monoclinic HfO₂, phosphorus-on-hafnium substitution (PHf), most favourable atomic arrangement for each defect charge
functional: HSE
remark: not checked against measurements
minimum eigenvalue of the elastic dipole tensor P(q = +1), electron chemical potential at the VBM (positive for a defect that expands the host): -12.1 eV
second-largest principal value of the elastic dipole tensor Pij at q = +1 with the Fermi level at the valence band edge (positive sign for expansion): 7.7 eV
largest principal value of the elastic dipole tensor in charge state +1 with the Fermi level at the VBM (positive for lattice expansion): 13.4 eV

alpha-Al₂O₃, hydrogen–hydrogen defect pair (Hᵢ–Hᵢ), most favourable atomic arrangement for each defect charge
functional: DD-r2SCAN
remark: not checked against measurements
minimum eigenvalue of the elastic dipole tensor P(q = +2), electron chemical potential at the VBM (positive for a defect that expands the host): 3.9 eV
second-largest principal value of the elastic dipole tensor Pij at q = +2 with the Fermi level at the valence band edge (positive sign for expansion): 6.3 eV
largest principal value of the elastic dipole tensor in charge state +2 with the Fermi level at the VBM (positive for lattice expansion): 28.9 eV

4H-SiC, rhodium-on-silicon substitution (RhSi), most favourable atomic arrangement for each defect charge
functional: DD-r2SCAN
remark: not checked against measurements
lowest principal elastic dipole moment at charge 0 (positive sign: defect expands the lattice): 4.9 eV
intermediate eigenvalue of the elastic dipole tensor in charge state 0 (positive for lattice expansion): 4.9 eV
maximum eigenvalue of the elastic dipole tensor Pij for q = 0 (positive = expansive): 13.2 eV

β-Si₃N₄ in P6₃/m, platinum interstitial (Ptᵢ), most favourable atomic arrangement for each defect charge
functional: HSE
remark: the supercell may bias an open shell's anisotropy; not checked against measurements
minimum eigenvalue of the elastic dipole tensor P(q = +1), electron chemical potential at the VBM (positive for a defect that expands the host): 0.0 eV
second-largest principal value of the elastic dipole tensor Pij at q = +1 with the Fermi level at the valence band edge (positive sign for expansion): 4.0 eV
largest principal value of the elastic dipole tensor in charge state +1 with the Fermi level at the VBM (positive for lattice expansion): 13.0 eV